Compound; Case; Theory; Remark; Result
gaseous InMe(PH3)⁻; doublet, anion of: methyl(phosphine)indium; ωB97X-D3(BJ); more diffuse functions might bind the anion more; "indium–carbon distance 2.328 Å; indium–phosphorus distance 2.901 Å; angle between the In–C and In–P bonds 72 °"
amorphous Si3N4 with 4.3 NH2 and 4.3 NH per nm²; "reaction [C6H5S]* + HfCl4 → Cl* + [C6H5S]HfCl3 at a full inhibitor layer of benzenethiol (bound by PhSH + NH2* → C6H5S* + NH3; 3.4 per nm²), 1.16 nm² cell, gas at 10 Pa"; transition-state theory on r2SCAN+rVV10; "not checked against measurements; its edge-sharing tetrahedra may be unusually reactive; one patch of a glass that a learned potential made; the slab has a lower form; with estimated vibrations"; "log10 of the first-order pre-exponential factor for reaction of the adsorbed species in s⁻¹ at 250 °C 10.8; log10 of the first-order rate constant for reaction of the adsorbed species, in s⁻¹, at 250 °C -8.7"